First-principles data

monoclinic LaCu$_{2}$O$_{4}$ in C2/c by Meep, on r2SCAN+U with the gap of HSE06 => wire-grid polarizer extinction ratio at 193 nm 11.6 dB, WGP transmittance at 193 nm 46 %
monoclinic Mg$_{3}$CuGa$_{3}$ (113) in C2/m by r2SCAN => vacuum work function 4.07 eV
orthorhombic NbAs (niobium arsenide) in Pnma by phonons alone in r2SCAN, at 300 K => conduction-electron mean free path at 300 K calculated with r2SCAN plus any correction for spin-orbit interaction 5.0 nm, phonon contribution to the electrical resistivity at 300 K at the r2SCAN level, with any spin-orbit coupling (SOC) correction included 56.23 μΩ-cm
cubic perovskite SrVO$_{3}$ by Meep, on r2SCAN => wire-grid polarizer extinction ratio at 365 nm 11.7 dB, WGP transmittance at 365 nm 73 %
HfCl2 in R3m by G0W0@r2SCAN => onset energy of fast electron-initiated impact ionization (G0W0) 3.2 eV, one-shot GW band gap adopted for the impact-ionization rate calculation 1.55 eV, hole energy at the onset of rapid impact ionization from G₀W₀ 6.7 eV, G_0W_0 lifetime τ$_{e}$ at E − E$_{CBM}$ = 15 eV 0.55 fs
Ca3Cu3Ga8 in Immm by isotropic Eliashberg theory in r2SCAN => T$_{c}$ from the isotropic Eliashberg equations using r2SCAN with any SOC correction applied 0.0 K
tetragonal Al$_{2}$MoO$_{6}$ in P4$_{2}$/mnm by AMSET without the carriers' screening of phonons (r2SCAN's bands fitted to HSE06's, with spin-orbit coupling) => n-type carrier mobility at 900 K computed with AMSET 3 cm²/(V s), peak n-type thermoelectric power factor S²σ at 900 K from AMSET 2.5 μW/(cm K²), S (AMSET, n$_{e}$ = 10¹⁹ cm⁻³, T = 900 K) -422 μV/K, maximum figure of merit zT under electron doping at 900 K using an assumed lattice thermal conductivity 0.20, AMSET-calculated n-type mobility at 900 K along the axis with the second-highest mobility 2 cm²/(V s), inverse electron lifetime due to polar phonons in the impurity-free crystal at 900 K 499.6 per ps
monoclinic La$_{2}$OSe$_{2}$ in P2$_{1}$/c by r2SCAN+rVV10 => ρ$_{calc}$ 6.13 g/cm3, energy above the lowest-energy combination of other phases 0 meV atom⁻¹, E$_{coh}$ 6.24 eV/atom